Simulation summary

r²SCAN gives fcc Ir Σ9 (221)[1-10] symmetrical tilt grain boundary with H impurity (most stable site, one solute atom per 0.89 nm²) a closest H-Ir separation at the solute atom of 1.72 Å, a QTAIM charge of the H solute of -0.05 e and a Voronoi atomic volume of segregated H of 11.1 Å³.